DFT results

crystal & space group & system & method & result \\
\hline
OPZr3 & R-3 & - & DFT (r2SCAN) & D_calc 6.122 g/cc; average nearest-neighbour interatomic distance 2.322 angstrom; cell length a 5.922 angstrom; c-axis length 17.18 angstrom; mean distance between the phosphorus site and the 6 closest atoms 2.562 angstrom \\
C2H6N4Se2 & P21/c & at 3 GPa & r2SCAN+D3(BJ) & atomic volume 10 Å³/atom \\